InScCu₂O₄ in R3̄m; DFT-r2SCAN; highest Γ-point phonon frequency without LO–TO splitting: 737 cm-1; strongest Raman mode frequency: 399 cm-1; dS/dΩ of the strongest Raman line with ω > 50 cm⁻¹: 85.8 10⁻⁹ per cm and steradian; Raman efficiency summed over all non-longitudinal modes above 50 cm⁻¹: 285.8 10⁻⁹ per cm and steradian; contribution of the strongest Raman mode to the total peak area above 50 cm⁻¹ (without longitudinal optical modes): 30 %
Zn₂PtSr₃Ge₃ in P6̄m2; r2SCAN+rVV10; average volume per atom: 24.2 Å3/atom
dolomite-type BaTiB₂O₆; DFT-r2SCAN; calculated direct band gap: 2.93 eV
LiZnSbO4 in Imma; DFT-r2SCAN; ΔEf: -1.76 eV/atom